Calculated properties

CaSn₂Se₃ [C2/m]; r2SCAN; smallest interatomic separation: 2.977 Å
FeRh2S4 [I41/amd], In substituting for Fe, 1 in 4; PBEsol (remark: doubtful); cell length a: 6.893 Å; c-axis lattice parameter: 9.784 Å; avg. dopant–NN distance (4 neighbors): 2.461 Å; volumetric strain based on volume per atom: 8.217 %
In2GaSb3 [Imm2]; PET-OMat-S (machine-learned potential); cell volume per atom: 34.3 Å³ per atom
Y₂GaTe [C2/c], Si substitutional on Ga, 1 in 10; r2SCAN; cell length a: 4.354 Å; cell parameter along the b axis: 23.32 Å; c-axis lattice parameter: 4.161 Å; avg. dopant–NN distance (9 neighbors): 2.977 Å; volumetric strain based on volume per atom: -0.427 %
ordered W₀.₅Mo₀.₅Pt₂ [P4/mmm], (110)-oriented surface, 7.8 Å film; rev-vdW-DF2; density of states N(E) averaged over approximately EF ± 0.2 eV: 0.897 states/eV per atom
In₂GaTe₂Se [I4mm]; SevenNet-0 (machine-learned potential); bulk modulus B: 30 GPa
ScNbN₂ [P6₃/mmc], (112̄0)-oriented surface, 7.6 Å film; r2SCAN+SOC; work function Φ: 3.25 eV
PdAuSn [I4mm], Cu substitutional on Au, 1 in 9; PET-OMat-S (machine-learned potential); energy of substitution: 0.18 eV